methylated amorphous SiO2 (a model of SiOCH), with 2.8 Si-CH3 and 1.4 OH per nm², reaction [C2H3O2]* + Ru(chd)(CO)3 → [C2H3O2]Ru(chd)(CO)2* + CO (Ru(chd)(CO)3 = tricarbonyl(1,3-cyclohexadiene)ruthenium) at a full inhibitor layer of acetic acid (bound by AcOH + OH* → C2H3O2* + H2O; 0.7 per nm²), 1.45 nm² cell, gas at 10 Pa; transition-state theory on r2SCAN+rVV10 (remark: not checked against measurements; an unconfirmed saddle; one patch of a glass that a learned potential made; the slab may have a lower form; with estimated vibrations); log10 of the net rate per site in s⁻¹ at 150 °C, for this reaction in the absence of competing ones: -17.5; log10 of the net rate per site in s⁻¹ at 250 °C, for this reaction in the absence of competing ones: -14.2; log10 of the net rate per site in s⁻¹ at 350 °C, for this reaction in the absence of competing ones: -12.0
bare Ru(0001), reaction HfCl4 → HfCl3* + Cl*, 1.01 nm² cell, gas at 10 Pa; transition-state theory on r2SCAN+rVV10 (remark: this method missed its lab check on sticking probabilities; the product can fall back, so it assumes a further step that takes 1 s; the saddle may be that of another motion); log10 of the net rate per site in s⁻¹ at 150 °C, for this reaction in the absence of competing ones: 0.2; log10 of the net rate per site in s⁻¹ at 250 °C, for this reaction in the absence of competing ones: 0.2; log10 of the net rate per site in s⁻¹ at 350 °C, for this reaction in the absence of competing ones: 0.2; log10 of the net rate per site in s⁻¹ at 450 °C, for this reaction in the absence of competing ones: 0.2
amorphous HfO2 surface bearing 6.7 OH groups per nm², reaction BuPO3H2 → O2P(OH)Bu* + H* (by O-H scission; BuPO3H2 = butylphosphonic acid), 1.19 nm² periodic slab, gas held at 10 Pa; transition-state theory on r2SCAN+rVV10 (remark: this method missed its lab check on sticking probabilities; a lower path may exist; one patch of a glass that a learned potential made; the product can fall back, so it assumes a further step that takes 1 s; with estimated vibrations); log10 of the net rate per site in s⁻¹ at 150 °C, for this reaction in the absence of competing ones: -0.9; log10 of the net rate per site in s⁻¹ at 250 °C, for this reaction in the absence of competing ones: -1.0; log10 of the net rate per site in s⁻¹ at 350 °C, for this reaction in the absence of competing ones: -1.1; log10 of the net rate per site in s⁻¹ at 450 °C, for this reaction in the absence of competing ones: -2.4
Ge(100)-(2×1), with one H on each dimer atom, reaction Ge-H* + SnCl4 → Ge-Cl* + SnHCl3, 1.28 nm² cell, gas at 10 Pa; transition-state theory on r2SCAN+rVV10 (remark: this method missed its lab check on sticking probabilities); log10 of the net rate per site in s⁻¹ at 150 °C, for this reaction in the absence of competing ones: -5.6; log10 of the net rate per site in s⁻¹ at 250 °C, for this reaction in the absence of competing ones: -4.5; log10 of the net rate per site in s⁻¹ at 350 °C, for this reaction in the absence of competing ones: -3.7; log10 of the net rate per site in s⁻¹ at 450 °C, for this reaction in the absence of competing ones: -3.1
a-Si3N4 surface bearing 4.3 NH2 groups and 4.3 NH groups per nm², reaction [C11H19O2]* + HfCl4 → Cl* + [C11H19O2]HfCl3 at a full inhibitor layer of 2,2,6,6-tetramethyl-3,5-heptanedione (enol) (bound by Hthd + NH2* → C11H19O2* + NH3; 1.7 per nm²), 1.16 nm² periodic slab, gas held at 10 Pa; transition-state theory on optB88-vdW//r2SCAN+rVV10 (remark: not checked against measurements; from a constrained structure, not a true saddle; its edge-sharing tetrahedra may be unusually reactive; one patch of a glass that a learned potential made; the final products' energy is unknown; the slab has a lower form; with estimated vibrations); log10 of the net rate per site in s⁻¹ at 150 °C, for this reaction in the absence of competing ones: -35.0; log10 of the net rate per site in s⁻¹ at 250 °C, for this reaction in the absence of competing ones: -28.6; log10 of the net rate per site in s⁻¹ at 350 °C, for this reaction in the absence of competing ones: -24.3
amorphous InGaZnO4 surface bearing 6.9 OH groups per nm², reaction Ru(tmm)(CO)3 → Ru(tmm)(CO)2* + CO (Ru(tmm)(CO)3 = tricarbonyl(trimethylenemethane)ruthenium) at a full inhibitor layer of butanethiol (bound by BuSH + OH* → C4H9S* + H2O; 5.2 per nm²), 1.16 nm² periodic slab, gas held at 10 Pa; transition-state theory on r2SCAN+rVV10 (remark: not checked against measurements; from a constrained structure, not a true saddle; one patch of a glass that a learned potential made; the final products' energy is unknown; the slab has a lower form; with estimated vibrations); log10 of the net rate per site in s⁻¹ at 150 °C, for this reaction in the absence of competing ones: -65.3; log10 of the net rate per site in s⁻¹ at 250 °C, for this reaction in the absence of competing ones: -52.9; log10 of the net rate per site in s⁻¹ at 350 °C, for this reaction in the absence of competing ones: -44.5
hydroxylated m-ZrO2(-111) with 4.5 bridging OH/nm², reaction O-H* + Ru(EtCp)2 → O-Ru(EtCp)* + EtCpH (Ru(EtCp)2 = bis(ethylcyclopentadienyl)ruthenium) at a full inhibitor layer of acetic acid (bound by AcOH + OH* → C2H3O2* + H2O; 4.5 per nm²), less one molecule per cell,, 1.33 nm² periodic slab, gas held at 10 Pa; transition-state theory on r2SCAN+rVV10 (remark: not checked against measurements; with estimated vibrations); log10 of the net rate per site in s⁻¹ at 150 °C, for this reaction in the absence of competing ones: -25.1; log10 of the net rate per site in s⁻¹ at 250 °C, for this reaction in the absence of competing ones: -20.7; log10 of the net rate per site in s⁻¹ at 350 °C, for this reaction in the absence of competing ones: -17.6
Cu(111) (clean surface), reaction HfCp(NMe2)3 → C11H22HfN3* + H* (by C-H scission; HfCp(NMe2)3 = (cyclopentadienyl)tris(dimethylamido)hafnium) at a full inhibitor layer of 1-octanethiol (bound by OctSH → C8H17S* + ½ H2; 6.1 per nm²), 1.48 nm² periodic slab, gas held at 10 Pa; transition-state theory on rev-vdW-DF2//r2SCAN+rVV10 (remark: not checked against measurements; a structure isn't fully relaxed; a surface atom is drawn up, over an unknown barrier; from a constrained structure, not a true saddle; its electronic state is in doubt; the final products' energy is unknown; with estimated vibrations); log10 of the net rate per site in s⁻¹ at 150 °C, for this reaction in the absence of competing ones: -51.0; log10 of the net rate per site in s⁻¹ at 250 °C, for this reaction in the absence of competing ones: -41.7; log10 of the net rate per site in s⁻¹ at 350 °C, for this reaction in the absence of competing ones: -35.4
bare TiN(100), reaction RuO4 → RuO3* + O* at a full inhibitor layer of 1,3-dimethylimidazol-2-ylidene (bound by IMe → C5H7N2* + ½ H2; 3.4 per nm²), 1.78 nm² cell, gas at 10 Pa; transition-state theory on rev-vdW-DF2//r2SCAN+rVV10 (remark: not checked against measurements; from a constrained structure, not a true saddle; its electronic state is in doubt; other bonds change too; with estimated vibrations); log10 of the net rate per site in s⁻¹ at 150 °C, for this reaction in the absence of competing ones: 4.3; log10 of the net rate per site in s⁻¹ at 250 °C, for this reaction in the absence of competing ones: 4.3; log10 of the net rate per site in s⁻¹ at 350 °C, for this reaction in the absence of competing ones: 4.2
amorphous Al2O3 surface bearing 7.2 OH groups per nm², reaction Mo(C6H6)2 → Mo(C6H6)* + C6H6 at a full inhibitor layer of aniline (bound by aniline + OH* → C6H6N* + H2O; 4.5 per nm²), 1.11 nm² periodic slab, gas held at 10 Pa; transition-state theory on rev-vdW-DF2//r2SCAN+rVV10 (remark: not checked against measurements; a structure isn't fully relaxed; a surface atom is drawn up, over an unknown barrier; from a constrained structure, not a true saddle; one patch of a glass that a learned potential made; the final products' energy is unknown; the slab has a lower form; with estimated vibrations); log10 of the net rate per site in s⁻¹ at 150 °C, for this reaction in the absence of competing ones: -107.0; log10 of the net rate per site in s⁻¹ at 250 °C, for this reaction in the absence of competing ones: -86.4; log10 of the net rate per site in s⁻¹ at 350 °C, for this reaction in the absence of competing ones: -72.4
clean TiSi2(001) with the C54 structure, reaction [C5H4N]* + Ru(tmm)(CO)3 → [C5H4N]Ru(tmm)(CO)2* + CO (Ru(tmm)(CO)3 = tricarbonyl(trimethylenemethane)ruthenium) at a full inhibitor layer of pyridine (bound by pyridine → C5H4N* + H*; 3.8 per nm²), 1.57 nm² periodic slab, gas held at 10 Pa; transition-state theory on rev-vdW-DF2//r2SCAN+rVV10 (remark: not checked against measurements; from a constrained structure, not a true saddle; the final products' energy is unknown; the slab has a lower form; with estimated vibrations); log10 of the net rate per site in s⁻¹ at 150 °C, for this reaction in the absence of competing ones: -45.4; log10 of the net rate per site in s⁻¹ at 250 °C, for this reaction in the absence of competing ones: -37.1; log10 of the net rate per site in s⁻¹ at 350 °C, for this reaction in the absence of competing ones: -31.5
Mo(110) (clean surface), reaction [C5H4N]* + Mo(CO)6 → [C5H4N]Mo(CO)5* + CO at a full inhibitor layer of pyridine (bound by pyridine → C5H4N* + ½ H2; 4.6 per nm²), 1.54 nm² periodic slab, gas held at 10 Pa; transition-state theory on r2SCAN+rVV10 (remark: not checked against measurements; a higher saddle may lie on the way; from a constrained structure, not a true saddle; with estimated vibrations); log10 of the net rate per site in s⁻¹ at 150 °C, for this reaction in the absence of competing ones: -36.4; log10 of the net rate per site in s⁻¹ at 250 °C, for this reaction in the absence of competing ones: -30.1; log10 of the net rate per site in s⁻¹ at 350 °C, for this reaction in the absence of competing ones: -25.9
W(110) (clean surface), reaction MoCp2H2 → MoH(C5H5)2* + H* (MoCp2H2 = bis(cyclopentadienyl)dihydridomolybdenum) at a full inhibitor layer of (dimethylamino)trimethylsilane (bound by SiMe3(NMe2) → SiC5H14N* + ½ H2; 2.0 per nm²), less one molecule per cell,, 1.48 nm² periodic slab, gas held at 10 Pa; transition-state theory on r2SCAN+rVV10 (remark: not checked against measurements; assumes that the H is carried off; from a constrained structure, not a true saddle; with estimated vibrations); log10 of the net rate per site in s⁻¹ at 150 °C, for this reaction in the absence of competing ones: 4.2; log10 of the net rate per site in s⁻¹ at 250 °C, for this reaction in the absence of competing ones: 4.2; log10 of the net rate per site in s⁻¹ at 350 °C, for this reaction in the absence of competing ones: 4.1
wurtzite CoO(0001) with 5.7 bridging OH per nm² (a model of cobalt's native oxide), reaction Mo(CO)6 → Mo(CO)5* + CO, 1.40 nm² cell, gas at 10 Pa; transition-state theory on optB88-vdW//r2SCAN+rVV10 (remark: r2SCAN+rVV10 missed its lab check on sticking probabilities; this method nearly closes the oxide's gap); log10 of the net rate per site in s⁻¹ at 150 °C, for this reaction in the absence of competing ones: -3.7; log10 of the net rate per site in s⁻¹ at 250 °C, for this reaction in the absence of competing ones: -3.2; log10 of the net rate per site in s⁻¹ at 350 °C, for this reaction in the absence of competing ones: -2.8; log10 of the net rate per site in s⁻¹ at 450 °C, for this reaction in the absence of competing ones: -2.5
Mo native oxide, modeled as a-MoO3 with 4.1 OH/nm², reaction SiMe3(NMe2) → SiMe3* + NMe2* (SiMe3(NMe2) = (dimethylamino)trimethylsilane), 1.46 nm² periodic slab, gas held at 10 Pa; transition-state theory on rev-vdW-DF2//r2SCAN+rVV10 (remark: this method missed its lab check on sticking probabilities; a lower, reacted state exists; an electron probably moves on adsorption; one patch of a glass that a learned potential made; the adsorbed molecule is an ion; the product can fall back, so it assumes a further step that takes 1 s; with estimated vibrations); log10 of the net rate per site in s⁻¹ at 150 °C, for this reaction in the absence of competing ones: -7.8; log10 of the net rate per site in s⁻¹ at 250 °C, for this reaction in the absence of competing ones: -6.9; log10 of the net rate per site in s⁻¹ at 350 °C, for this reaction in the absence of competing ones: -6.9; log10 of the net rate per site in s⁻¹ at 450 °C, for this reaction in the absence of competing ones: -8.1